Calculated properties

At the DFT (PBEsol) level, Na2MgSiS4 in Pc shows an atomic volume of 23.5 Å³/atom. At the DFT (r2SCAN) level, Li2CaP2 in I4/mmm shows a net magnetization of 0.00 Bohr magnetons per atom. At the r²SCAN+rVV10 level, LiPb2InSe4 in C2/m shows a min. optical phonon freq. of 46 cm⁻¹ and a wavenumber of the highest vibrational mode at the Brillouin zone center with TO–LO splitting of 243 cm⁻¹. According to DFT (PBEsol), RhGaGe in F-43m (wavelength: 800, thickness: 10) has a smallest principal value of ħω_p of 7.11 eV, a reflectivity at 800 nm of 71 %, a plasmonic figure of merit −ε′/ε″ at 800 nm of 0.95, a L* colour parameter of 75, an a* (CIE 1976 L*a*b*) of 0.00 and a CIELAB yellow-blue coordinate b* of -5. At the hybrid DFT (HSE06) level, Cs2TlAlH6 in Fm-3m shows a calculated Eg^dir of 2.67 eV, a calculated band gap with SOC of 1.63 eV, a calculated density of 4.81 g/cm³ and a formation energy with respect to competing phases of 82 meV/atom. According to linear response in r²SCAN, RbIr2As2 in I4/mmm has an electron-phonon coupling constant of 0.29. According to r²SCAN+rVV10, TlCrSn2Se6 in P-31m has an electron effective mass in the lightest direction of 0.54 m₀, a largest principal value of the conduction-band effective mass tensor of 1.74 m₀, a DOS effective mass of electrons mde of 1.30 m₀, a CB to CB+1 separation ΔE at the CBM k-point of 0.33 eV, a minimum energy separation to the next conduction band for states near the CBM of 0.24 eV and a mh* along the lightest direction of 0.35 m₀. At the r²SCAN, with polar phonons by Feynman's polaron level, MgZrN2 in R-3m shows an effective mass of the large electron polaron of 0.453 m₀.